According to r2SCAN meta-GGA, ZrTi2VC4 (C2/m, monoclinic) (under biaxial strain of -2.4% in the (001) plane) has a longest distance from C to its first shell of neighbours of 2.301 Å and a strain normal to the (001) plane of 1.406 %.
According to r2SCAN meta-GGA, C14H18Br2At2N2 (P-1) (at 1.5 GPa) has a longest distance from C to its first shell of neighbours of 1.485 Å and a change in volume of -14.05 %.